First-principles data

gaseous YCp2I; ωB97X-D3(BJ); magnitude of the dipole moment: 4.20 D
gaseous Ir(CH3C(O)O)F5; ωB97X-D3(BJ); magnitude of the dipole moment: 8.10 D
gaseous Hf(SiHCl2)I3; ωB97X-D3(BJ); magnitude of the dipole moment: 1.68 D
gaseous Ru(PF3)5, name: pentakis(trifluorophosphine)ruthenium; ωB97M-V without VV10//ωB97X-D3(BJ); permanent electric dipole moment: 0.02 D
gaseous Mn(C11H25NPTe)2 (C11H25NPTe has SMILES CC(C)[N-]P(=[Te])(C(C)(C)C)C(C)(C)C), from the solid, SG P21/c, 4 formula units in the primitive cell; rev-vdW-DF2 (remark: the crystal's bond lengths may be wrong, to judge by measurements); dipole moment magnitude: 3.45 D; ⟨Mn–Te⟩: 2.794 angstrom; ⟨Mn–N⟩: 2.042 angstrom; ⟨Mn–P⟩: 2.936 angstrom
gaseous Ti(OCH2tBu)2(C6H6NO)2 (C6H6NO has SMILES [O-]Cc1ccccn1), from the crystal with space group Cc, 2 formula units per primitive cell; rev-vdW-DF2; dipole moment magnitude: 8.10 D; ⟨Ti–O⟩: 1.886 angstrom; ⟨Ti–N⟩: 2.271 angstrom
gaseous SiH2ClSiHI2; ωB97X-D3(BJ); magnitude of the dipole moment: 0.86 D
gaseous Cr(C9H10S)(CO)3 (C9H10S has SMILES CC1SCc2ccccc21), from the crystal structure (P21, Z = 2, primitive cell); rev-vdW-DF2; dipole moment magnitude: 6.36 D; lowest harmonic frequency ω_min: 24 1/cm; ⟨Cr–C⟩: 2.080 angstrom
gaseous In2(C12H27O4Si)2(Me)4 (C12H27O4Si has SMILES CC(C)(C)O[Si]([O-])(OC(C)(C)C)OC(C)(C)C), from the crystal with space group Pnn2, 2 formula units per primitive cell, hypothetical packing copied from the Al analogue; rev-vdW-DF2; dipole moment magnitude: 0.89 D; ⟨In–O⟩: 2.238 angstrom; ⟨In–C⟩: 2.160 angstrom
gaseous Co(EtCp)(HCOO); ωB97X-D3(BJ) (remark: a ground state's spin is unsure); magnitude of the dipole moment: 1.07 D
gaseous MoBrCl4; ωB97X-D3(BJ); magnitude of the dipole moment: 1.00 D
gaseous MoO2(CH3C(O)O)Br; ωB97X-D3(BJ); magnitude of the dipole moment: 5.02 D